* interstitial H near the interface of Al2O3 on As-terminated In0.5Ga0.5As(001), 1.3 Å into In₀.₅Ga₀.₅As, measured from its bottom As-terminated (001) boundary with Al₂O₃ (interface 2), bonds to As: 1 at q = +1, 1 at q = -1: r²SCAN (remark: one site in one model; shallow levels aren't counted) charge state stable throughout the band gap of In₀.₅Ga₀.₅As 1 e